Calculated properties

Q: What does HSE06 ΔSCF on r²SCAN geometries give for interstitial Mg in diamond cubic silicon (Fd-3m, cubic) (charge +2, atom: Mg with 10 Si at 2.50 to 2.78 Å, part of the defect) (remark: such values missed their lab check, which had only other elements; one k-point can split like atoms by about 0.3 eV; the frozen core may make Mg's shifts 10 to 20% too large)?
A: The Mg 2p XPS chemical shift vs. Mg on the Si site (q = -2) is 4.23 eV.